First-principles data

a free-standing (-111) film of 5 cation layers cut from monoclinic (P21/c) HfO2, with 5 H2O taken up on each face per 44 Å² cell
functional: r2SCAN+rVV10
remark: not checked against measurements; some molecules are loosely bound and turn easily; sensitive to the arrangement of H; the k-mesh can miss a band edge
mean electron affinity χ of the two faces, referenced to the bulk conduction band minimum: 1.99 eV